Calculated properties

## Mg4Sc5Ni in P4/mmm, Cd substituting for Mg (site 1 of 2), 25% Cd
GGA-PBEsol results
mean density of states in a window of roughly ±0.4 eV centred on E$_{F}$: 1.000 states/eV per atom

## HfSiC2 in Pmc21, (010) surface, 18.6 Å film
r2SCAN meta-GGA results
surface formation energy: 2.24 J/m^2

## rhombohedral aluminum chloride in R$\bar{3}$, 2D slab, 4 monolayers
optB88-vdW results
conduction-band effective mass: 1.41 m_0

## rhombohedral Ru$_{5}$Co$_{2}$ in R$\bar{3}$m, nickel dopant on a ruthenium site (Ni$_{Ru}$) (site 3 of 3), 5% Ni substitution
rMS-RPBEl results
mean density of states in a window of roughly ±0.4 eV centred on E$_{F}$: 1.053 states/eV per atom
spin polarization near the Fermi level: -15.25 %
total spin magnetic moment of the cell: 14.89 μ_B
largest local magnetic moment (spin contribution): 1.817 μ_B

## cubic Cs$_{2}$PoAt$_{6}$ in Fm$\bar{3}$m, (111)-oriented surface, 13.8 Å slab
PET-MAD-S 1.6 (machine-learned potential) results
surface formation energy: 0.08 J/m^2

## Ga5As2Sb3 in Cm
GGA-PBEsol results
E$_{f}$: -0.18 eV/atom

## Hf4ZrS9Se in P3m1, neutral Hf interstitial, 60-atom cell
DD-RSH-CAM results
remark: doubtful
total spin magnetic moment of the cell: 0.500 μ_B
largest local magnetic moment (spin contribution): 0.051 μ_B

## tetragonal ScPdGa$_{5}$ in P4/mmm, neutral palladium monovacancy (V$_{Pd}$), 28-atom simulation cell, with respect to the elemental phases
PET-MAD-S 1.6 (machine-learned potential) results
defect formation energy: 1.71 eV

## trigonal potassium indium tungstate in P$\bar{3}$m1
GGA-PBEsol results
calculated max. energy gap near E$_{F}$: 4.596 eV
calculated ε(lowest unoccupied) − ε(highest occupied): 4.596 eV

## Co5Pd in P-3m1, (10-10) surface, 13.1 Å film
GGA-PBEsol results
mean density of states in a window of roughly ±0.2 eV centred on E$_{F}$: 1.075 states/eV per atom
spin polarization near the Fermi level: -71.41 %
largest local magnetic moment (spin contribution): 1.948 μ_B

## LiBaGaP2 in C2/m, (100) surface, 5.4 Å film
HSE12 results
calculated bandgap energy: 1.74 eV

## SrCu3Si2 in P63/mmc, Ge substituting for Si, 1 in 12
GGA-PBEsol results
energy of substitution: 0.00 eV

## TiMnSb in P4/nmm, (001) surface, 18.1 Å film
WC results
mean density of states in a window of roughly ±0.2 eV centred on E$_{F}$: 0.514 states/eV per atom

## trigonal KAgZrF$_{6}$ in P312, neutral interstitial hydrogen atom (H$_{i}$), 27-atom simulation cell, with respect to the elemental phases
HSE06 hybrid DFT results
defect formation energy: 1.64 eV

## trigonal ScAgSe$_{2}$ in P$\bar{3}$m1, (10$\bar{1}$0)-oriented surface, 13.4 Å slab
DFT-LDA results
ionization potential: 5.65 eV

## Ir2Sb2TeS in P21
TASK results
direction-averaged hole mass m$_{h}$ (harmonic mean): 0.325 m_0